Simulation summary

According to rev-vdW-DF2, PbNiI<sub>4</sub> (space group C2/m, #12) has a volume of 35.2 Å³/atom. At the LDA level, the monoclinic GaAlO<sub>3</sub>(100) surface (space group C2/m, #12) (film thickness 11.5 Å) shows an electron affinity of 3.79 eV. According to LDA, the neutral F<sub>i</sub> defect in quartz-type GeO<sub>2</sub> (27-site supercell, μ_Ge at the Ge-rich limit) (remark: doubtful: it includes the strain energy of another functional's geometry) has an E<sub>form</sub> of -0.35 eV. At the HSE level, the TaAs(110) surface (space group I4<sub>1</sub>md, #109) (film thickness 6.1 Å) shows a calculated band gap of 0.15 eV. At the GGA-PBEsol level, the ScTaC<sub>2</sub>(11-20) surface (space group R-3m, #166) (film thickness 4.8 Å) shows an E<sub>vac</sub> − E<sub>F</sub> of 3.95 eV. At the r²SCAN+D3(BJ) level, ordered InTe<sub>0.5</sub>Se<sub>0.5</sub> (space group P3m1, #156) shows a conduction-band effective mass of 0.10 m0. According to LAK, the neutral Vac<sub>P</sub> defect (next to 2 Al and 2 Ga) in ordered In<sub>0.4</sub>Ga<sub>0.2</sub>Al<sub>0.4</sub>P (space group Cm, #8) (calculated in a cell of 30 atoms) (remark: doubtful) has a total spin moment per cell of 0.340 Bohr magnetons and a largest atomic spin magnetic moment of 0.061 Bohr magnetons. According to LDA, a sheet of BN (space group Fmm2) (3 layers) has an electron affinity of 2.32 eV. In experiments on BN (cubic, F-43m), the electron affinity is -0.3 eV. At the GGA-PBE level, a film, in (010) orientation, of SnO<sub>2</sub> (~12 Å thick, outermost O replaced by Se) shows a DOS near E<sub>F</sub> (about ±0.2 eV) of 0.084 states/eV per atom. According to r²SCAN, the Cl<sub>O</sub> defect (site 4 of 4) in ordered Mg<sub>0.875</sub>Zn<sub>0.125</sub>O (space group P2/m, #10) (6.25% Cl-doped) has an a-axis length of 5.242 angstrom, a lattice parameter b of 3.038 angstrom, a c lattice constant of 10.16 angstrom, a doped-site bond distance d<sub>avg</sub>, averaged over the 6 nearest neighbours of 2.364 angstrom and a relative change in volume per atom of 7.024 %. At the GGA-PBEsol level, the neutral Au<sub>Sn</sub> defect in AuSn (space group Cmcm, #63) (biaxially strained by -1.5% in the (11-20) plane, supercell of 32 atoms, tin-rich) (remark: doubtful) shows an E<sub>form</sub> of 1.16 eV. According to LDA, InGaNAs (space group P3m1, #156) has a DOS near E<sub>F</sub> (about ±0.2 eV) of 0.353 states/eV per atom. According to PET-OMat-S (machine-learned potential), Rh<sub>3</sub>Ir (space group Pmm2, #25) has a volume of 14.2 Å³/atom. According to PW91, ScIn<sub>2</sub>AlGa<sub>2</sub>N<sub>6</sub> (space group Cm, #8) has a reciprocal of the direction-averaged inverse hole effective mass of 0.512 m0. At the GGA-PBEsol level, the HfMoC(11-20) surface (space group P3m1, #156) (film thickness 6.3 Å) (remark: doubtful: it includes the strain energy of another functional's geometry) shows a surface energy per unit area of 3.01 J m⁻². According to PBE+D3(BJ), the vacancy-ordered double perovskite Cs<sub>2</sub>SnI<sub>6</sub>(111) surface (film thickness 20.0 Å) (remark: doubtful: it includes the strain energy of another functional's geometry) has a surface energy per unit area of 0.15 J m⁻².